Calculated properties

Q: What does hybrid DFT (HSE06) give for the (100) surface of La2Sc2Sb2P [I4/mmm] (7.2 Å film)?
A: The calculated bandgap energy is 0.00 eV.

Q: What does MACE-MPA-0 (machine-learned potential) give for Al_Ge in ordered Sn0.4Ge0.2Si0.4 [C2/m, No. 12] (1 out of 6)?
A: The energy of substitution is 0.42 eV.

Task: estimate the DFT (r2SCAN) result for Ga3Al5N7P [P3m1].
Answer: unit cell dimension a 3.205 Å and lattice constant c 21.12 Å

Q: What does DFT (PBEsol) give for the ordered In0.6Ga0.4As0.6Sb0.4(010) surface [Imm2, No. 44] (t_film = 4.3 Å)?
A: The specific surface energy is 0.44 J/m2.

When Zr (α (hcp), P63/mmc) is measured, the mean surface energy is 1.9 J/m².
Q: What does hybrid DFT (HSE06) give for the face-centered cubic Zr(110) surface (t_film = 7.9 Å) (remark: doubtful: it includes the strain energy of another functional's geometry)?
A: The specific surface energy is 1.72 J/m2.

Task: estimate the DFT (LDA) result for the NiRuWSi3(11-20) surface [R3m, No. 160] (t_film = 3.9 Å).
Answer: density of electronic states g(E) within roughly 0.2 eV on either side of the Fermi level 0.800 states/eV per atom

Q: What does DFT (PBEsol) give for P substituting for O (next to 1 Al) in Ca3Al2O6 [I4/mmm] (1 in 30)?
A: The energy of substitution is 7.21 eV.

Q: What does DFT (LDA) give for a neutral Mn vacancy in Na2MnSnO4 [P2/m] (32-atom cell)?
A: The density of electronic states g(E) within roughly 0.4 eV on either side of the Fermi level is 0.085 states/eV per atom, the near-EF spin polarization is 71.63 %, the total magnetization of the cell is 12.77 μ_B and the largest on-site spin moment is 4.545 μ_B.